Computed values

[vdW-DF2] clean Pt(111) surface with adsorbed C6H5NH2, adsorbed without dissociation, 0.94/nm²: shortest bond from adsorbate C to surface Pt = 2.26 Å
[HSE] V_Si near the interface of a pseudomorphic Si0.75Ge0.25 epilayer on Si(001), depth 2.1 Å in Si0.75Ge0.25 from interface 1, 4 Si nearest neighbours (remark: one site in one model; one charge is only metastable; a nearby site is lower; a lower state of another sort isn't counted; this method missed its lab check): transition level above valence band of Si (+1/0) = 0.05 eV, transition level below conduction band of Si (+1/0) = 1.08 eV